First-principles data

Compound	Space group	Functional	Remark	Enthalpy of mixing ΔH_mix from the Pnma end members Co₂Si and Co₂Ge [meV/atom]
Co4SiGe	Pmn21	HSE06 hybrid DFT	doubtful: it includes the strain energy of another functional's geometry	30.13